We ran r²SCAN+rVV10 on BaSe3 (space group P21212) and found that its splitting of the top two valence bands is 0.00 eV.
When ordered Cs1.5Rb0.5CdSn (space group Pm, No. 6) is calculated with r²SCAN, the splitting of the top two valence bands is 0.30 eV.
We ran r²SCAN+rVV10 on disodium diselenide (space group P-62m, No. 189) and found that its splitting of the top two valence bands is 0.00 eV.
We ran r²SCAN+rVV10 on Rb3K3PbBr8 (space group R-3m, No. 166) and found that its splitting of the top two valence bands is 0.68 eV.
When K3Na2AuP2 (space group P63/mmc, No. 194) is calculated with r²SCAN+rVV10, the splitting of the top two valence bands is 0.00 eV.
We ran r²SCAN on CsMoO2(PO4) (space group Fddd, No. 70) and found that its splitting of the top two valence bands is 0.00 eV.
We ran r²SCAN+rVV10 on Tl3Ca2PaS6 (space group C2/m, No. 12) and found that its splitting of the top two valence bands is 0.59 eV.
When La3ZnAlSe7 (space group P63) is calculated with r²SCAN+rVV10, the splitting of the top two valence bands is 0.01 eV.
We ran r²SCAN+rVV10 on C12H20MgN2 (space group P-1, No. 2) and found that its splitting of the top two valence bands is 0.09 eV.
When Rb2HgV2O7 (space group R-3m, No. 166) is calculated with r²SCAN, the splitting of the top two valence bands is 0.00 eV.
When Cs2NaSnOF5 (space group I4mm, No. 107) is calculated with r²SCAN, the splitting of the top two valence bands is 0.00 eV.
We ran r²SCAN+rVV10 on C12H16MoO7P (space group P-1, No. 2) and found that its splitting of the top two valence bands is 0.06 eV.